DFT results

formula & symmetry & system & theory & remark & result \\
\hline
CuGe$_{4}$S$_{2}$Se$_{3}$ & R3m & - & r2SCAN meta-GGA & doubtful: it relaxed to a cell whose proportions differ from the given one's by over 8% & lowest zone-centre optic mode frequency (negative when imaginary) 21.84 cm^-1 \\
ordered Zr$_{0.75}$Ti$_{0.25}$Si & Pm & - & MACE-MPA-0 (machine-learned potential) & - & bulk elastic modulus 150 GPa \\
In$_{3}$GaTeS$_{3}$ & Pm & +0.5% biaxial strain in the (001) plane & r2SCAN meta-GGA & - & lowest zone-centre optic mode frequency (negative when imaginary) 42.36 cm^-1; ⟨ε$_{∞}$⟩ 9.117; polarization-averaged long-wavelength refractive index 3.019 \\
barium nickel zinc bromide (BaNiZnBr$_{6}$) & P312 & - & r2SCAN meta-GGA & - & magnetic moment per atom 0.2 μ_B/atom \\